## gaseous AlCl3(NCMe), name: (acetonitrile)trichloroaluminium
binary-encounter-Bethe (BEB) theory on G0W0 levels//ωB97X-D3(BJ) results
remark: not checked against measurements
E(σ_max) for electron-impact ionization: 69 eV

## gaseous Sn(nBu)Cl3, name: butyltrichlorotin
binary-encounter-Bethe (BEB) theory on G0W0 levels//ωB97X-D3(BJ) results
remark: not checked against measurements
E(σ_max) for electron-impact ionization: 69 eV

## gaseous AlH2(NHMe), name: dihydrido(methylamido)aluminium
binary-encounter-Bethe (BEB) theory on G0W0 levels//ωB97X-D3(BJ) results
remark: not checked against measurements
E(σ_max) for electron-impact ionization: 66 eV

## gaseous GaH2I, name: dihydridoiodogallium
binary-encounter-Bethe (BEB) theory on G0W0 levels//ωB97X-D3(BJ) results
remark: not checked against measurements
E(σ_max) for electron-impact ionization: 58 eV

## gaseous PMe2(NiPr2), name: (diisopropylamino)dimethylphosphine
binary-encounter-Bethe (BEB) theory on G0W0 levels//ωB97X-D3(BJ) results
remark: not checked against measurements
E(σ_max) for electron-impact ionization: 70 eV

## gaseous TeH(OMe), name: hydrido(methoxo)tellurium
binary-encounter-Bethe (BEB) theory on G0W0 levels//ωB97X-D3(BJ) results
remark: not checked against measurements
E(σ_max) for electron-impact ionization: 66 eV

## gaseous GeMeBr2, name: dibromo(methyl)germanium
binary-encounter-Bethe (BEB) theory on G0W0 levels//ωB97X-D3(BJ) results
remark: not checked against measurements
E(σ_max) for electron-impact ionization: 60 eV

## gaseous ZnCl(OMe), name: chloro(methoxo)zinc
binary-encounter-Bethe (BEB) theory on G0W0 levels//ωB97X-D3(BJ) results
remark: not checked against measurements
E(σ_max) for electron-impact ionization: 84 eV